Computed values

Within r²SCAN+U, Ca7Mn3F20 [#166] is found to have a ΔEf of -3.85 eV/atom.
Within r2SCAN, Na3RhF6 [#14] is found to have a ΔEf of -2.58 eV/atom.
TeOF2 [#76] was studied in r²SCAN+rVV10, where its ΔEf equals -1.86 eV/atom.
Pb5CuF12 [Amm2] was studied in r2SCAN, where its ΔEf equals -2.43 eV/atom.
Within r²SCAN+U, LiCoF4 [#18] is found to have a ΔEf of -2.50 eV/atom.
Within r²SCAN+rVV10, Cs2MgSiSe4 [#121] is found to have a ΔEf of -1.21 eV/atom.
Within r²SCAN+rVV10, ZnInGaS4 [P63mc] is found to have a ΔEf of -0.78 eV/atom.
Within r²SCANh, Cu2B6S3 [#98] is found to have a ΔEf of -0.30 eV/atom.
Fe3CoSi4 [R3] was studied in PBE, where its ΔEf equals -0.53 eV/atom.
LiSnN [#186] was studied in vdW-DF-cx, where its ΔEf equals -0.26 eV/atom.
Cs3BAs2 [#15] was studied in PBE, where its ΔEf equals -0.38 eV/atom.
HfTaO3N [#7] was studied in HSE06, where its ΔEf equals -2.73 eV/atom.
Mn2CoSn [#216] was studied in r2SCAN, where its ΔEf equals -0.02 eV/atom.
HgAsO3 [#162] was studied in r2SCAN, where its ΔEf equals -1.05 eV/atom.
NaCoGeO4 [#10] (non-spin-polarized) was studied in r2SCAN, where its ΔEf equals -1.73 eV/atom.
Cs2RuH5 [#12] was studied in r2SCAN, where its ΔEf equals -0.21 eV/atom.
Within PBE, KVNiAs2 [#119] is found to have a ΔEf of -0.48 eV/atom.
Within PBE, triiron silicide (Fe3Si) [#221] is found to have a ΔEf of -0.26 eV/atom. In experiments on Fe3Si (Fm-3m), the formation enthalpy is -94.13 kJ/mol.
RbNa2FeF6 [#225] was studied in r²SCAN+U, where its ΔEf equals -2.65 eV/atom.
W2ReN3 [#123] was studied in r2SCAN, where its ΔEf equals -0.36 eV/atom.
MgV4O5 [#87] was studied in r2SCAN, where its ΔEf equals -2.36 eV/atom.
Within r²SCAN+rVV10, Na5LiBi2 [P-4m2] is found to have a ΔEf of -0.50 eV/atom.
Within r2SCAN, lanthanum fluoride (LaF3) [#167] is found to have a ΔEf of -4.36 eV/atom. In experiments on LaF3 (P-3c1), the formation enthalpy is -1761 kJ/mol, or -4.563 eV/atom (298 K).
Within r²SCANh, rutile-type magnesium hydride is found to have a ΔEf of -0.27 eV/atom. Experimentally, it has a formation enthalpy of -0.2631 eV/atom (298 K).
K2PdO2 [#71] was studied in r2SCAN, where its ΔEf equals -1.20 eV/atom.
chromium diboride (CrB2) [#194] was studied in PBE, where its ΔEf equals -0.42 eV/atom. As measured, CrB2 (hexagonal, P6/mmm) has a formation enthalpy of -129.8 kJ/mol.
Within PBE, Mo2IrB2 [Pnnm] is found to have a ΔEf of -0.42 eV/atom.
Within r²SCAN+rVV10, RhOF [Pmmn] is found to have a ΔEf of -1.27 eV/atom.
Within r²SCAN+rVV10, Rb2Mg3GeP4 [#21] is found to have a ΔEf of -0.65 eV/atom.
Within r2SCAN, ThOs2B2 [Fddd] (no spin) is found to have a ΔEf of -0.57 eV/atom.
LuCo4As2 [P42/mnm] was studied in r2SCAN, where its ΔEf equals -0.44 eV/atom.
tantalum oxytrifluoride (TaOF3) [#2] was studied in r²SCAN+rVV10, where its ΔEf equals -3.39 eV/atom.